First-principles data

SrCo₂Al₉ (space group I4₁/amd, #141)
functional: phonons alone in r2SCAN, at 300 K
r2SCAN electron mean free path at 300 K: 4.1 nm

ordered Ba₁.₈₇₅Sr₀.₁₂₅BiAlO₆ (space group F4̄3m, #216)
functional: r2SCANh
V/N: 13 Å³/atom

Y₄AuN₃ (space group R3̄m, #166)
functional: DFT (PBEsol)
remark: the magnetic order is undecided
total magnetic moment per atom: 0.1 μB per atom

SrMg₂Si₂ (103) surface (space group I4/mmm, #139)
functional: r2SCAN meta-GGA
surface energy σ: 0.7 J/m2

AgZn₃AuO₅ (space group Cm, #8)
functional: HSE06 hybrid DFT
calculated direct band gap: 2.63 eV
density: 7.33 g/cm^3
E_compound − E_competing phases: 53 meV per atom

ordered Ba₀.₅Sr₀.₅YAlTiO₆ (space group Cm, #8)
functional: r2SCAN meta-GGA
bulk modulus: 185 GPa

La₂SnS₅ (221) surface (space group Pbam, #55)
functional: r2SCAN+rVV10
surface energy σ: 0.8 J/m2

LiCa₃C₂₀ (space group Pmmm, #47)
functional: r2SCAN meta-GGA
density: 2.52 g/cm^3
cohesive energy per atom: 6.70 eV/atom
Fermi-level density of states: 0.209 per eV per atom

Zn2Ge5N8 (space group P-42m), (112) surface
functional: r2SCAN meta-GGA
remark: may be polar
surface energy σ: 1.8 J/m2

chalcopyrite BeSiP₂
functional: r2SCAN meta-GGA
V/N: 17 Å³/atom

FeAuO₂ (space group R3̄m, #166), temperature: 300, mass of: Au, mass: 63.5
functional: Boltzmann equation in the hybrid HSE06, with Au's mass set to 63.5
average phonon linewidth-to-frequency ratio at 300 K from the HSE06 Boltzmann transport equation with the mass of one element altered: 1.89 %
off-diagonal share of the phonon thermal conductivity at 300 K in an HSE06 BTE calculation with the mass of one atomic species changed: 1.07 %
four-phonon scattering fraction for heat-carrying phonons at 300 K (BTE, HSE06, one element's mass changed): 11.5 %
κL-weighted median phonon MFP at 300 K (HSE06 BTE, one element's atomic mass modified): 78.0 nm

Hf₂OsRh (space group P4/mmm, #123)
functional: r2SCAN meta-GGA
V/N: 17 Å³/atom

HgZnTe2 (space group I-42d)
functional: perturbation theory (r2SCAN)
high-frequency dielectric constant used as input to AMSET: 10.5

antiperovskite Ba₃SnO (space group Pm3̄m, #221)
functional: Boltzmann transport with scattering in proportion to the density of states (r2SCAN's bands fitted to HSE06's, with spin-orbit coupling)
Seebeck coefficient S at 300 K and zero doping for a scattering rate proportional to the density of states: -5 μV K⁻¹
Seebeck coefficient α with DOS-proportional scattering at an n-type carrier density of 10²⁰ cm⁻³ and 300 K: -31 μV K⁻¹
thermopower at p = 10²⁰ cm⁻³ and T = 300 K with a scattering rate proportional to the density of states: 12 μV K⁻¹

CuZn₂GaS₄ (space group I4̄, #82), temperature: 300
functional: r2SCAN meta-GGA
κph ∥ c (300 K, BTE, r2SCAN): 15.83 W/(m K)

Fe₂Ga₂As₂O₉ (space group Pbam, #55), temperature: 300
functional: Boltzmann equation in r2SCAN+U
remark: without scattering by spins
Tr(κph)/3 at 300 K from the phonon Boltzmann equation at the r2SCAN+U level: 6.57 W/(m K)
lattice thermal conductivity along the least conductive direction at 300 K (r2SCAN+U): 4.65 W/(m K)
lattice thermal conductivity anisotropy κ_max/κ_min at 300 K (r2SCAN+U): 1.8

Ti₂N (space group Pbcn, #60)
functional: DFT (PBEsol)
bulk modulus: 213 GPa

YTiRuO6 (space group Pna21)
functional: HSE06 hybrid DFT
calculated band-gap energy: 2.4 eV

NiTaO₄ (space group I4₁md, #109)
functional: r2SCAN+U
shear modulus G: 91 GPa
tensile modulus: 235 GPa

Sc₅Pt₂Au₃Sn₃Sb₂ (space group Imm2, #44), temperature: 300, bands: hse06, carriers: holes, doping: 19
functional: AMSET without the carriers' screening of phonons (r2SCAN's bands fitted to HSE06's, with spin-orbit coupling)
hole mobility at 300 K (AMSET): 476 cm² V⁻¹ s⁻¹
μh (AMSET, 300 K, second-best axis): 476 cm² V⁻¹ s⁻¹
relative contribution of polar optical phonons to hole scattering in the pure crystal at 300 K: 92 %
1/τ_POP (holes, pure crystal, 300 K): 8.2 per ps
hole drift mobility μ computed using AMSET at a carrier density of 10¹⁹ cm⁻³ and 300 K: 244 cm² V⁻¹ s⁻¹
AMSET electrical conductivity at 300 K for a hole concentration of 10¹⁹ cm⁻³: 391 S/cm

CaPd₃P (space group Aea2, #41)
functional: r2SCAN, from the optical spectrum
Drude plasma energy ħω_p: 2.74 eV

LiTa₄C₄ (space group I4/m, #87)
functional: DFT (PBEsol)
total magnetic moment per atom: 0.0 μB per atom

PtZn₄ (110) surface (space group P2₁3, #198)
functional: r2SCAN meta-GGA
work function: 4.5 eV

MnTiVO₄ (space group P4₁22, #91)
functional: r2SCAN+U
V/N: 11 Å³/atom